First-principles data

| crystal | case | functional | remark | reaction energy of the ligand's uptake [eV] |
|---|---|---|---|---|
| HfF4(100) with one added HfF4 unit | reaction Hf(acac)2* + F* + Sn(acac)2(g) → Hf(acac)3* + SnF(acac)(g) at the added Hf atom (originally bonded to 6 F), 1.52 nm² cell | RPBE//r2SCAN+rVV10 | not checked against measurements; a state may be metastable; crowded by its periodic images | 0.66 |
| Cl-covered monoclinic HfO2(-111), 9.2 Cl atoms/nm² | reaction HfBr2* + Cl* + HBr(g) → HfBr3* + HCl(g) at a top Hf atom (originally bonded to 4 O and 3 Cl), 1.31 nm² cell | r2SCAN+rVV10 | not checked against measurements; includes the strain of a crowded layer; may include a rearrangement of the surface | 0.02 |
| (100)-oriented δ-ZnCl2 surface | reaction Zn(N2H4)* + N2H4(g) → Zn(N2H4)2* at a top Zn atom (originally bonded to 4 Cl), 1.82 nm² cell | ωB97M-V//r2SCAN+rVV10 | not checked against measurements | -1.38 |
| β-ZrF4(-111) | reaction Zr(acac)2* + F* + Sn(acac)2(g) → Zr(acac)3* + SnF(acac)(g) at a top Zr atom (originally bonded to 6 F), 1.80 nm² cell | HSE06-D3(BJ)//r2SCAN+rVV10 | not checked against measurements | -0.17 |
| bare wz-ZnO(10-10) | reaction Zn* + CH3SH(g) → Zn(SCH3)* + H* (on O) at a top Zn atom (originally bonded to 3 O), 1.34 nm² cell | rev-vdW-DF2//r2SCAN+rVV10 | not checked against measurements | -1.86 |
| clean rutile SnO2(110) surface | reaction Sn(CH3COO)* + CH3COOH(g) → Sn(CH3COO)2* + H* (on O) at a top Sn atom (originally bonded to 5 O), 1.29 nm² cell | ωB97M-V//r2SCAN+rVV10 | not checked against measurements; a state may be metastable; sensitive to the slab's thickness | -0.92 |
| (0001) facet of LaF3 | reaction LaH2* + F* + SiH4(g) → LaH3* + SiH3F(g) at a top La atom (originally bonded to 9 F), 1.33 nm² cell | rev-vdW-DF2//r2SCAN+rVV10 | not checked against measurements | 1.17 |
| fluorinated α-Al2O3 (0001) surface with an F coverage of 10.2 nm⁻² | reaction Al(acac)* + F* + Hacac(g) → Al(acac)2* + HF(g) at a top Al atom (originally bonded to 3 F and 3 O), in a rebuilt form of the surface, 1.37 nm² cell | HSE06-D3(BJ)//r2SCAN+rVV10 | not checked against measurements; crowded by its periodic images; the starting site has a lower form; the surface has many rebuilt forms, and lower ones may exist | -0.64 |